orthorhombic Hf3CP in Cmcm was studied in r2SCAN meta-GGA, where its calculated band gap equals 0.00 eV. In2O(TeO3)2 in C2/c was studied in r2SCAN meta-GGA, where its calculated band gap equals 3.13 eV.